## Sc4SbAs2Se (P2/m, no. 10)
DFT-r2SCAN results
nearest neighbours (Sc–As): 2.71 Å
nearest neighbours (Sc–Se): 2.84 Å
nearest neighbours (Sc–Sb): 2.87 Å

## Y3RhPt2In3 (P-62m, no. 189)
DFT-r2SCAN results
nearest neighbours (Rh–In): 2.73 Å
nearest neighbours (Pt–In): 2.89 Å
nearest neighbours (Y–Pt): 3.01 Å